Crystal	Space group	System	Method	Remark	Surface energy γ [J m⁻²]
CrB-type nickel monoboride	-	(001)-oriented surface, 10.4 Å thick film	SevenNet-l3i5 (machine-learned potential)	-	1.96
GaInN2	Pmc21	(010)-oriented surface, 11.6 Å thick film	HSE	-	1.54
HgCd3O4	Pmn21	(110)-oriented surface, 9.6 Å thick film	HSE	doubtful: it includes the strain energy of another functional's geometry	0.73
pyroxene-type GaBiO3	-	(001)-oriented surface, 5.0 Å thick film	HSE	-	0.94
Y2ScIn3Se6	C2/m	(010) surface, 6.0 Å film	LDA	doubtful: it includes the strain energy of another functional's geometry	0.84
silver aluminum disulfide	Pna21	(010)-oriented surface, 11.8 Å thick film	GGA-PBEsol	-	0.49
La3Mg4	I4/mmm	(101)-oriented surface, 10.3 Å thick film	r²SCAN	-	0.85
ZrBaP2	R-3m	(11-20)-oriented surface, 3.9 Å thick film	vdW-DF-cx	doubtful: it includes the strain energy of another functional's geometry	0.84
Co3Mo	Pmmn	(100)-oriented surface, 8.0 Å thick film	GGA-PBEsol	-	2.97
Sn3Ni2RhSc3	P-62m	(10-10)-oriented surface, 6.3 Å thick film	BEEF-vdW	doubtful: it includes the strain energy of another functional's geometry	1.43
Sb3Te2Se2	C2/m	(010)-oriented surface, 10.7 Å thick film	optB88-vdW	doubtful: it includes the strain energy of another functional's geometry	0.46
InCu2Mg	P63/mmc	(11-20)-oriented surface, 10.9 Å thick film	LDA	doubtful: it includes the strain energy of another functional's geometry	1.26
Zn2RuSi	P63/mmc	(10-10)-oriented surface, 6.9 Å thick film	PET-OMat-S (machine-learned potential)	-	1.74
GaCoZr2	P21/m	(110)-oriented surface, 9.1 Å thick film	r²SCAN	-	2.12
Sn5SrTe6	C2/m	(010)-oriented surface, 20.2 Å thick film	SevenNet-0 (machine-learned potential)	-	0.22
Ti6NO2	P-31m	(11-20)-oriented surface, 10.2 Å thick film	r²SCAN+D3(BJ)	-	3.22
AuPd3Sb8	R-3	(0001)-oriented surface, 3.8 Å thick film	r²SCAN+SOC	doubtful: it includes the strain energy of another functional's geometry	0.47
In2Pd	Fddd	(010)-oriented surface, 9.8 Å thick film	r²SCAN+SOC	doubtful: it includes the strain energy of another functional's geometry	0.78
AlPt2Mg	I4/mmm	(100)-oriented surface, 8.2 Å thick film	HSE	doubtful: it includes the strain energy of another functional's geometry	1.51
In2Ga2P3As	P3m1	(11-20) surface, 10.1 Å film	LDA	doubtful: it includes the strain energy of another functional's geometry	0.63
CuAg2Co2	R3m	(11-20)-oriented surface, 4.0 Å thick film	GGA-PBEsol	-	1.56
Hg2Ca	P6/mmm	(11-20)-oriented surface, 12.2 Å thick film	LDA	doubtful: it includes the strain energy of another functional's geometry	0.97
MgAgF4	P21/c	(001) surface, 8.1 Å film	HSE	doubtful: it includes the strain energy of another functional's geometry	0.43
Al6Ti	C2/m	(100)-oriented surface, 9.5 Å thick film	WC	doubtful: it includes the strain energy of another functional's geometry	1.13